Pb₅HgSe₆ in C2/m, (001)-plane biaxial strain: -1.5% by HSE => volume 28.1 Å³ per atom
Ta₅Nb in P3̄m1, -1.5% uniaxial strain parallel to [0001] by r²SCAN => computed band gap 0.00 eV
AgSe in I4/m, -1.2% uniaxial strain along [001] by r²SCAN => mean transverse strain 0.445 %
HfTi₂PdNi₃P₄ in Pm, under an applied pressure of 4 GPa by HSE => volume 13.8 Å³ per atom
V₄Mn in I4/m by MACE-MPA-0 (machine-learned potential) => shear modulus (Hill average) 76.73 GPa, Young's modulus (Hill average) 204.9 GPa, elastic constant C11 325.4 GPa, elastic constant C12 161.1 GPa, elastic constant C13 139.5 GPa, elastic constant C33 334.6 GPa
K₄Sn₄As₂SbP in Cm by HSE => computed band gap 0.87 eV
CdS2O7 in P-1 by GGA-PBEsol => lattice constant a 5.186 Å, lattice constant b 7.138 Å, lattice constant c 8.836 Å, density 3.056 g/cm³, mean distance to the nearest neighbour 1.551 Å
SrCaPt₂O₆ in C2/m by SevenNet-0 (machine-learned potential) => lowest optical phonon at the zone centre (negative if imaginary) 47.25 cm⁻¹
CdIn3Ir4Rh4Al4 in P-43m by SevenNet-0 (machine-learned potential) => bulk modulus 183 GPa
BiSb₃P₄Te₄ in P1 by MACE-MPA-0+D3(BJ) (machine-learned potential) => lowest optical phonon at the zone centre (negative if imaginary) 27.30 cm⁻¹
H₂V₂O₅ in C2/m, under biaxial strain of +2.4% in the (001) plane, other dimensions fixed by GGA-PBEsol => magnetic moment 0.22 μB per atom
Zr2PdAuGa4 in Amm2 by WC => density of states within about 0.2 eV of the Fermi level 0.505 states/eV per atom